{"formula": "LiNbO3-type lithium tantalate", "case": "temperature: 300", "xc": "HSE06", "lattice thermal conductivity along c at 300 K by the Boltzmann equation in HSE06 [W/(m K)]": 7.26, "experiment": "thermal conductivity 4.4 W/(m K) (trigonal)"}